DFT results

Task: estimate the DFT (r2SCAN) result for Al4PtY (space group Cmcm, orthorhombic).
Answer: zz component of the Y electric-field-gradient tensor in its principal axis system 6.16 ×10²¹ V/m² and quadrupole asymmetry parameter for yttrium 0.27

Task: estimate the DFT (r2SCAN) result for Ca2CoRhSn4 (space group Amm2).
Answer: zz component of the Co electric-field-gradient tensor in its principal axis system -3.32 ×10²¹ V/m², quadrupole asymmetry parameter for cobalt 0.83, magnitude of C_Q(Co) 33.7 MHz, highest-frequency Co NQR line 6.69 MHz, zz component of the Rh electric-field-gradient tensor in its principal axis system 3.55 ×10²¹ V/m² and quadrupole asymmetry parameter for rhodium 0.90

Task: estimate the r2SCAN+rVV10 result for Br4Cl3STa3 (space group P3m1, trigonal).
Answer: zz component of the Ta electric-field-gradient tensor in its principal axis system -20.2 ×10²¹ V/m², quadrupole asymmetry parameter for tantalum 0.08, magnitude of C_Q(Ta) 1545 MHz, highest-frequency Ta NQR line 331 MHz, zz component of the S electric-field-gradient tensor in its principal axis system -1.23 ×10²¹ V/m² and quadrupole asymmetry parameter for sulfur 0.00

Q: What does DFT (r2SCAN) give for Cu2Ge2LaSc (space group P-3m1, trigonal)?
A: The zz component of the La electric-field-gradient tensor in its principal axis system is -3.83 ×10²¹ V/m², the quadrupole asymmetry parameter for lanthanum is 0.00, the magnitude of C_Q(La) is 19.1 MHz, the highest-frequency La NQR line is 4.09 MHz, the zz component of the Sc electric-field-gradient tensor in its principal axis system is 0.17 ×10²¹ V/m² and the quadrupole asymmetry parameter for scandium is 0.00.